{"formula": "CuMnIO6", "sg": "P42nm", "xc": "r2SCAN shifted to the HSE06 gap", "refractive index perpendicular to the c axis at 589 nm": 4.27, "index of refraction for c-polarized light (589 nm)": 3.86}
{"formula": "Ca4Au5Ge2", "sg": "P2/m", "xc": "r2SCAN", "formation energy from the elements [eV atom⁻¹]": -0.71}
{"formula": "TiFe5", "sg": "Cmmm, orthorhombic", "xc": "r2SCAN", "formation energy from the elements [eV atom⁻¹]": -0.08}
{"formula": "CoNi14Al", "sg": "Amm2, orthorhombic", "xc": "r2SCAN", "calculated bandgap energy [eV]": 0.00}
{"formula": "Y2BiNpO8", "sg": "Cmmm, orthorhombic", "xc": "r2SCAN", "Np spin moment magnitude (with SOC) [Bohr magnetons]": 1.00}
{"formula": "NaUF5·H2O", "sg": "P21/c, monoclinic", "xc": "r2SCAN+U", "Vzz(Na) [×10²¹ V/m²]": -0.77, "(Vxx − Vyy)/Vzz at the Na site": 0.46, "Na quadrupolar coupling constant CQ (absolute value) [MHz]": 1.95, "highest nuclear quadrupole resonance frequency of sodium [MHz]": 1.01, "Vzz(O) [×10²¹ V/m²]": -14.6, "(Vxx − Vyy)/Vzz at the O site": 0.80}
{"formula": "botallackite (copper oxychloride)", "xc": "r2SCAN+U+rVV10", "hull distance [meV/atom]": 6, "mass density [g/cm³]": 3.70, "measured": "density 3.6 g/cm³ (botallackite, approximate)"}
{"formula": "YRh4Si2", "sg": "Pnma, orthorhombic", "xc": "r2SCAN", "remark": "metallic, and in good metals electrons carry most of the heat", "electronic thermal conductivity at 300 K from the Wiedemann–Franz law (PBEsol) [W m-1 K-1]": 12, "B/G": 2.64, "longitudinal acoustic velocity [km/s]": 5.75, "transverse sound velocity [km/s]": 2.88, "mean acoustic wave velocity [km/s]": 3.23, "Debye characteristic temperature [K]": 392, "glass limit of κ_lat [W m-1 K-1]": 1.1}
{"formula": "Sr2Ir12Si7", "sg": "P-3, trigonal", "xc": "r2SCAN", "density of states at the Fermi level [per eV per atom]": 0.39}
{"formula": "Y2CoGe4", "sg": "Amm2, orthorhombic", "xc": "r2SCAN", "C11 [GPa]": 186, "C12 [GPa]": 46.6, "C13 [GPa]": 61.1, "C22 [GPa]": 175, "C23 [GPa]": 59.2, "C33 [GPa]": 136}
{"formula": "TlTbSe2", "sg": "R-3m", "xc": "r2SCAN+rVV10", "shear modulus G [GPa]": 27.0, "modulus of elasticity [GPa]": 67.8, "Poisson ratio": 0.26, "mass density [g/cm³]": 7.56, "incompressibility K [GPa]": 46.2, "universal anisotropic index": 0.82, "measured": "TlTbSe2 (monoclinic): density 7.22 g/cm³ (X-ray)"}
{"formula": "Mg3ZrFe8", "sg": "R3m, rhombohedral", "xc": "r2SCAN", "saturation magnetic polarisation Js [T]": 1.21, "spin polarization of the density of states at the Fermi level [%]": -55}
{"formula": "Ca2MnS3", "sg": "Pnma, orthorhombic", "xc": "r2SCAN shifted to the HSE06 gap", "refractive index n (λ → ∞)": 2.27, "electronic part of the relative permittivity (εel)": 5.15, "index of refraction n for 589 nm light": 2.38, "optical anisotropy Δn in the long-wavelength limit": 0.019, "birefringence at 589 nm": 0.027, "Abbe number Vd": 15}
{"formula": "Sc6CuZn3", "sg": "P21/m, monoclinic", "xc": "r2SCAN", "Sc 3d partial density of states at the Fermi level per eV per Sc atom": 1.02, "Cu 3d partial density of states at the Fermi level per eV per Cu atom": 0.072, "Zn 3d partial density of states at the Fermi level per eV per Zn atom": 0.023}
{"formula": "TaVPt2", "sg": "P4/mmm, tetragonal", "xc": "r2SCAN", "d ln M/d ln V": 5.82, "incompressibility K [GPa]": 240}
{"formula": "BaCa2RhIn", "sg": "P4/mmm, tetragonal", "xc": "r2SCAN", "incompressibility [GPa]": 38}
{"formula": "MgCdS2", "sg": "Pmn21, orthorhombic", "xc": "r2SCAN", "electron effective mass me* along the b direction [m_e]": 0.23, "electron effective mass along [001] [m_e]": 0.24, "conduction-band effective mass along a [m_e]": 0.26}
{"formula": "KCo(SO4)2", "sg": "P-1, triclinic", "xc": "r2SCAN+U", "2p orbital population per O atom (occupied states)": 4.9, "occupied O 2p band center relative to the valence band maximum [eV]": -2.86}
{"formula": "Ti4Cu3Au", "sg": "P4mm", "xc": "r2SCAN", "ρλ figure of merit along the worst transport axis [×10⁻¹⁶ Ω m²]": 20.6}
{"formula": "C6H6Cl2FeN2S2", "sg": "C2/c, monoclinic", "xc": "r2SCAN+rVV10", "3d orbital population per Fe atom (occupied states)": 6.2, "occupied Fe 3d band center relative to the valence band maximum [eV]": -3.28, "2p orbital population per C atom (occupied states)": 2.8, "occupied C 2p band center relative to the valence band maximum [eV]": -6.76, "2p orbital population per N atom (occupied states)": 3.5, "occupied N 2p band center relative to the valence band maximum [eV]": -6.33}
{"formula": "rhombohedral K2LiAlF6", "sg": "R-3m, rhombohedral", "xc": "r2SCAN", "energy offset between the first and second valence bands [eV]": 0.04}
{"formula": "MgRhPt2B", "sg": "P4/mmm, tetragonal", "xc": "r2SCAN", "cell volume per atom [Å3/atom]": 14.1}
{"formula": "La2MgNi16", "sg": "R3m", "xc": "r2SCAN", "5d orbital population per La atom (occupied states)": 2.5, "centroid of the occupied La 5d PDOS (EF = 0) [eV]": -2.90, "4f orbital population per La atom (occupied states)": 0.3, "centroid of the occupied La 4f PDOS (EF = 0) [eV]": -1.86, "3d orbital population per Ni atom (occupied states)": 8.8, "centroid of the occupied Ni 3d PDOS (EF = 0) [eV]": -2.01}
{"formula": "Zr2InB2", "sg": "Cmmm", "xc": "r2SCAN", "imaginary part of the interband dielectric function at 3 eV": 17, "imaginary part of the interband dielectric function at 5 eV": 9.3}